Simulation summary

Ni(acac)2-based thermal ALD of nickel on nickel (111) with HCHO as the reactant gas, doses: 10 Pa for 2 s then 100 Pa for 10 s, with 5 s purges, acac: acetylacetonate
functional: a mean-field microkinetic model on r2SCAN+rVV10//rev-vdW-DF2 (worse than guessing on published processes)
remark: this model missed its lab check; the model has no sink for the precursor's carbon, so any that stays limits growth; no growth of Ni, with solid C favoured; that may be false, as this functional puts deposition too far uphill
net areal density of Ni atoms added per cycle at 100 °C: 0.00 atoms/nm²
net areal density of Ni atoms added per cycle at 200 °C: 0.00 atoms/nm²